Calculated properties

With r²SCAN, we obtain for an O atom (bonded to 2 In and 2 Ga; 3.20 Å from the defect) at interstitial H (charge -1; as H on metal; nearest metals Zn at 1.7 Å, Ga at 1.8 Å, Zn at 2.2 Å, Ga at 2.9 Å and Ga at 3.1 Å) in a-InGaZnO4 (low density, 5.53 g/cc) (remark: not checked against measurements; a learned potential made the glass; usually not the lowest form at this charge; without the cell's charged background, about 0.2 eV higher per unit of positive charge; with the core hole its sign may differ) an O 1s BE shift (initial state only) vs. mean O BE of the defect-free film of 0.10 eV and an O 1s BE shift (initial state only, same atom, defective minus pristine) of -0.03 eV.